First-principles data

TiMoS2Se2 (#156), As incorporated on the S sublattice (As_S) (next to 3 Mo), 1/8 substitution by DFT (LDA) (remark: doubtful: it includes the strain energy of another functional's geometry) → substitutional energy 1.9 eV
AuInSe2 (#160), (11-20) surface, thickness t = 8.6 Å by DFT-PBEsol → electron affinity χ 4.4 eV
hcp Zn (P63/mmc), (10-10) surface, 9.0 Å film by DFT-PBEsol → surface energy per unit area 0.8 J m-2; vs measured: Zn (P63/mmc): mean surface energy 0.83 J/m² (at melting point)
La2C2IBr (#8), ultrathin sheet, 1L by PBE+D3(BJ) → avg. NN distance rNN 2.322 angstrom, distance between the outermost atomic planes 7.165 angstrom, cell parameter a 4.081 angstrom, b-axis lattice constant 7.470 angstrom
Pb3MgSe2Te2 (#166), neutral missing Pb atom (v_Pb) (next to 6 Te), 32-atom cell, chemical potentials of the pure elements by SevenNet-0 (machine-learned potential) → energy of formation 0.9 eV
Tl2AgTiF6 (Fm-3m) by RPBE → computed Eg 0.0 eV
PtNiAl2 (#47), (110) surface, thickness t = 8.5 Å by LDA (VWN) (remark: doubtful) → average DOS within approximately ±0.2 eV of the Fermi level 0.500 states/eV per atom
NiSi2 (#140), (100) surface, thickness t = 11.0 Å by DFT-r2SCAN → surface energy per unit area 1.2 J m-2
ZrTi2 (P-6m2) by optB88-vdW → average DOS within approximately ±0.4 eV of the Fermi level 1.257 states/eV per atom
WMo2 (#69), (001) surface, thickness t = 20.0 Å by DFT-PBEsol → workfunction 4.7 eV
Mn2FeO6 (Cmce), sheet, 2 layers by PBE+D3(BJ) (remark: not the ground state) → workfunction 7.3 eV
NbW3O8 (C222) by revPBE → formation energy from the elements -1.8 eV per atom